Simulation summary

Compound, Symmetry, System, Functional, K0 [GPa]
Mg6Zn4CdSi, Cmmm, -, PET-MAD-S 1.6 (machine-learned potential), 54
Mg2GaSbN4, Pmn21, -, PET-MAD-S 1.6 (machine-learned potential), 136
Ni2Mo2Si3Ge, P4mm, -, PET-OMat-S (machine-learned potential), 168
SnSi4C5, Cm, -, PET-OMat-S (machine-learned potential), 184
Sc4ZrCd5, P4/mmm, in the unit cell of Sc4ZrZn5, DFT-PBEsol, 156
InOBr, Pmmn, in the unit cell of TlOBr, r2SCAN+D3(BJ), 19
Li3MgPt4Zn4, Cm, -, DFT-PBEsol, 119
Ag9NTe3, Pm-3m, -, BEEF-vdW, 53
TiNiSi2, P4/mmm, -, DFT-PBEsol, 171
ScMnGe, P4/nmm, -, DFT (r2SCAN), 92
RbGdSeS, P2/m, in the unit cell of CsGdSeS, DFT-PBEsol, 30
Ru2Co3PtAl6, P4/mmm, -, PET-OMat-S (machine-learned potential), 178